Simulation summary

| Formula | Symmetry | Case | Theory | Remark | Result | expt. |
|---|---|---|---|---|---|---|
| anti-Ruddlesden–Popper Ca4As2O | I4/mmm | no spin | r²SCAN | - | theoretical min. direct gap 1.82 eV | - |
| half-Heusler LiInGe | - | - | r²SCAN | - | atomic volume 21.0 Å^3/atom | - |
| FeZrOF₅ | No. 36 | - | PBE | - | magnetic moment 0.00 μ_B/atom | - |
| TaAs₂ | No. 12 | - | r²SCAN | - | ρ 10.14 g cm⁻³; E_hull (compound itself excluded from the hull) -113 meV per atom; cohesive energy E_c 5.10 eV atom⁻¹; N(E_F) 0.07 per eV per atom | density 10.34 g/cm³ (NbAs2 type, X-ray density, X-ray diffraction) |
| Hg₂TeO₃ | No. 28 | - | HSE06 | - | theoretical energy band gap 3.11 eV | - |
| NaCa₂ZrF₈ | No. 123 | - | r²SCAN | - | atomic volume 12.8 Å^3/atom | - |
| VO₂(M1) | - | - | r2SCAN+U | the magnetic order is undecided | largest site-resolved magnetic moment 0.82 μB; magnetization 0.39 T; energetic preference for ferromagnetism over the lowest-lying alternative ordering 0.4 meV per magnetic atom | - |
| Na₃V₃O₈ | No. 164 | - | a test of r2SCAN+U's magnetic order (no splitting calculated) | - | mean AM spin splitting at the HSE06 level 0.000 eV | - |
| BaSr₂Ag₃P₃ | No. 193 | - | r²SCAN | - | ρ 5.53 g cm⁻³; E_hull (compound itself excluded from the hull) 9 meV per atom; cohesive energy E_c 3.59 eV atom⁻¹ | - |
| Cr2S2Br | Pnma | - | r²SCAN | - | formation energy from the elements -0.96 eV atom⁻¹ | - |
| Pd₉In | No. 5 | - | PBE | - | theoretical energy band gap 0.00 eV | - |
| PrMg4Zn | R3m | - | r²SCAN | - | ρ 3.59 g cm⁻³; N(E_F) 0.412 per eV per atom | - |